At the r2SCAN on HSE06 geometries level, a vacancy of In next to interstitial H in InGaZnO4 [P2/m] (Ga and Zn ordered in rows, charge -1, spin 1/2, on the In site with 6 O at a mean 2.19 Å, about Cs symmetry, nucleus: Ga with 5 O at 1.87 to 2.20 Å, 4.63 Å from the atom with the most spin, mean of 2 alike) shows an e²qQ/h for ⁶⁹Ga of -7.85 MHz and a Voronoi spin population of the atom of 0.000 electrons.
According to transition-state theory on optB88-vdW//r2SCAN+rVV10 (no better than guessing on published processes), the initial uptake of WF6 after the inhibitor (dimethylamino)trimethylsilane (100 Pa; a layer with a one-molecule gap in each cell wherever it stays) on bare TiN(100) versus amorphous SiO2 with 4.1 OH per nm² (p_precursor = 10 Pa) (remark: r2SCAN+rVV10 missed its lab check on sticking probabilities; first steps on ideal surfaces, not a film's selectivity; one patch of a glass that a learned potential made; the limits are for a further step that takes 1 s or no time; the slab has a lower form; this approach missed its lab check on selectivity) has a lower bound of log10 of the TiN(100)-to-SiO2 uptake-rate ratio at 250 °C of 7.8 and an upper estimate of the log10 relative uptake rate, TiN (100) versus SiO2, at 250 °C of 10.5.
At the PBEsol ΔSCF on r2SCAN+rVV10 geometries level, a C atom (bonded to 3 C and Pt) of intact adsorbed Pt(MeCp)Me3 on clean α-Al2O3(0001) surface (adsorbed at an areal density of 0.73/nm²) (remark: its lab check passed, but had no case like this) shows a C 1s BE (vs. E_vac of the adsorbate-free surface, one-point calibration to experiment) of 290.70 eV.
According to harmonic transition-state theory on optB88-vdW//rev-vdW-DF2, the dissociation step *Ru(CH3)(CO)2 → *Ru(CH3)(CO) + *CO on the (0001) facet of Ru (remark: the same calculation in rev-vdW-DF2 missed its lab check on barriers) has a log10 k_fwd (s⁻¹) at 200 °C of 10.6, a log10 k_fwd (s⁻¹) at 300 °C of 11.0, a log10 k_fwd (s⁻¹) at 400 °C of 11.4 and a log10 kb (s⁻¹ per site, unit coverages) at 300 °C of 6.8.
According to rev-vdW-DF2, Pd_Pt point defect in suspended monolayer 1T-PtS2 (remark: such values missed their lab check) has an acceptor level (0/-) above Ev of 1.98 eV, an acceptor level (0/-) below Ec of -0.22 eV and a (0/-1) charge transition level relative to the vacuum level of -4.58 eV.
At the transition-state theory on optB88-vdW//r2SCAN+rVV10 (no better than guessing on published processes) level, the initial uptake of bis(ethylcyclopentadienyl)ruthenium with no inhibitor on Ru(0001), with a full layer of H in fcc hollows versus methylated amorphous SiO2 (a model of SiOCH), with 2.8 Si-CH3 and 1.4 OH per nm² (p_precursor = 10 Pa) (remark: r2SCAN+rVV10 missed its lab check on sticking probabilities; first steps on ideal surfaces, not a film's selectivity; one patch of a glass that a learned potential made; the limits are for a further step that takes 1 s or no time; the slab may have a lower form; this approach missed its lab check on selectivity; uptake on H-covered Ru may be too high; uptake on SiOCH may be too high) shows a lower limit of log10 of the uptake rate on H-covered Ru over that on SiOCH (150 °C) of 0.9 and a upper limit of log10 of the uptake rate on H-covered Ru over that on SiOCH (150 °C) of 4.6.
At the r2SCAN-D4//ωB97X-D3(BJ) level, the gas-phase dissociative electron attachment e⁻ + GeH2Me → GeH2⁻ + CH3 (remark: not checked against measurements) shows a minimum energy thermochemically required for the reaction at 0 K of 0.89 eV.
At the ωB97X-D3(BJ) level, gaseous Al(CF3)2 (name: bis(trifluoromethyl)aluminium) shows a ZPVE of 0.731 eV.
According to r2SCAN ΔSCF on HSE06 geometries, an O atom (bonded to 2 Al at 1.68 to 1.69 Å with an angle of 131°; 3.0 Å into the amorphous Al2O3 from the interface) in a stack of a-Al2O3-coated a-InGaZn4O7 (remark: atoms' shifts narrowly missed their lab check; one small model of the interface; includes this model's interface dipole) has a ΔEB(O 1s) referenced to the average line position inside the a-InGaZn4O7 layer of -0.75 eV.
According to harmonic transition-state theory on optB88-vdW//rev-vdW-DF2, protonation of adsorbed acac by NH3* to form Hacac* and NH2* on Mo(110) (Hacac: acetylacetone (enol), acac: acetylacetonate) (remark: the same calculation in rev-vdW-DF2 missed its lab check on barriers; the barrier may be too low, as DFT didn't follow the whole path) has a log10 of the forward rate constant in s⁻¹ at 200 °C, per site at unit coverages of 0.8, a log10 of the forward rate constant in s⁻¹ at 300 °C, per site at unit coverages of 2.7, a log10 of the forward rate constant in s⁻¹ at 400 °C, per site at unit coverages of 4.0 and a log10 kb (s⁻¹ per site, unit coverages) at 300 °C of 8.6.
According to r2SCAN+rVV10, the etch step (*Si)2(*SiF)Si• + IF5(g) → (*Si)2(*SiF)SiF + IF4(g) (the dangling bond taking F from IF5) on (2×1)-reconstructed Si(100) carrying one F on every dimer atom (1.18 nm² surface cell) (remark: not checked against measurements) has an adsorption energy E_ads prior to reaction, with negative values for exothermic adsorption of -0.57 eV, an E_rxn, isolated reactants to isolated products of -1.67 eV, an energy of reaction from the isolated reactants to the adsorbed products, without desorption of -2.07 eV and an E_des of the gaseous product of 0.40 eV.
According to PBEsol, the band of the rock of CH3 bonded to C (mixed with the C-C stretch of CH3 bonded to C; rock of CH3 bonded to N; the lower in wavenumber of 2 such; 2 modes per cell) at the reacting site after the step O-H* + O-Hf(NEtMe)3* → (O)2Hf(NEtMe)2* + HNEtMe (earlier: Hf(NEtMe)4 binds at O-H and loses NEtMe as HNEtMe) on amorphous SiO2 with 4.1 OH per nm² (1.5 nm² cell) (remark: not checked against measurements; one small patch, and a learned potential made the glass; the product may have lower forms; rough, from few k-points) has an infrared intensity per cell, sum of the two in-plane polarizations of 64 km/mol.